Formula; Case; Theory; Remark; Result
Sn at the Σ11 (332)[1-10] symmetric tilt grain boundary in bcc Mo; substituting for Mo 3.8 Å from the boundary plane, one solute atom per 0.93 nm²; r2SCAN; this method missed its lab check; segregation energy from a substitutional site in bulk Mo (negative if bound) -0.27 eV
fluorine at the coincidence-lattice interface between the (001) faces of Mo and TiN; areal solute density 1/0.79 nm⁻², commensurate 8:9 surface cells, θ = 45°, ε(TiN) = -0.7%, -0.7%; RPBE; "not checked against measurements; an idealized interface, with no sites tried inside the TiN"; segregation energy from a substitutional site in bulk Mo (negative if bound) (most stable site) -3.63 eV